With optB88-vdW, we obtain for ordered AlSe$_{0.75}$S$_{0.25}$ [P3m1] a harmonic average of the effective mass of holes over crystal directions of 0.447 m_e.